{"compound": "tetragonal Sr3Te2S", "space_group": "I4/mmm, No. 139", "system": "lanthanum-for-strontium substitution, site 4e at 0 0 0.34", "method": "HSE06", "remark": "further charges may be stable", "(+/0) level relative to the valence band maximum [eV]": 2.48, "(+/0) level's depth below the conduction band minimum [eV]": 0.03}
{"compound": "monoclinic NH4Y(C2O4)(SO4)·H2O", "space_group": "P2_1/c, No. 14", "system": "hydrogen vacancy defect", "method": "HSE06", "(+/0) level relative to the valence band maximum [eV]": 1.83, "(+/0) level's depth below the conduction band minimum [eV]": 3.39, "(0/−) level relative to the valence band maximum [eV]": 2.44, "(0/−) level's depth below the conduction band minimum [eV]": 2.79}
{"compound": "La3Cu3Sb4", "space_group": "I-43d", "system": "interstitial La", "method": "r2SCAN with HSE06 band edges", "remark": "further charges may be stable", "(4+/3+) level relative to the valence band maximum [eV]": 0.30, "(4+/3+) level's depth below the conduction band minimum [eV]": 0.24, "(3+/2+) level relative to the valence band maximum [eV]": 0.46, "(3+/2+) level's depth below the conduction band minimum [eV]": 0.08}
{"compound": "trigonal CuScS2", "space_group": "P3m1, No. 156", "system": "zirconium-for-scandium substitution", "method": "DD-RSH-CAM", "(+/0) level relative to the valence band maximum [eV]": 1.76, "(+/0) level's depth below the conduction band minimum [eV]": 0.51, "(0/−) level relative to the valence band maximum [eV]": 2.21, "(0/−) level's depth below the conduction band minimum [eV]": 0.06}
{"compound": "monoclinic BaSb2Se4", "space_group": "P2_1/c, No. 14", "system": "antimony-on-barium antisite defect, site 4e at 0.34 0.7 0.9", "method": "HSE06", "remark": "further charges may be stable", "(+/0) level relative to the valence band maximum [eV]": 1.42, "(+/0) level's depth below the conduction band minimum [eV]": 0.22}
{"compound": "cristobalite-like germanium(IV) selenide", "space_group": "I-42d, No. 122", "system": "arsenic-for-germanium substitution", "method": "r2SCAN+rVV10 with HSE06 band edges", "(+/0) level relative to the valence band maximum [eV]": 1.01, "(+/0) level's depth below the conduction band minimum [eV]": 1.36, "(0/−) level relative to the valence band maximum [eV]": 1.12, "(0/−) level's depth below the conduction band minimum [eV]": 1.25}
{"compound": "bixbyite diindium trioxide", "system": "carbon–fluorine complex (C_O–F_O)", "method": "r2SCAN", "(3+/+) level relative to the valence band maximum [eV]": 1.57, "(+/−) level relative to the valence band maximum [eV]": 1.74}
{"compound": "orthorhombic HgCd2Te2Se", "space_group": "Cmc2_1, No. 36", "system": "tellurium vacancy defect", "method": "HSE06", "remark": "further charges may be stable", "(2+/0) level relative to the valence band maximum [eV]": 0.72, "(2+/0) level's depth below the conduction band minimum [eV]": 0.29}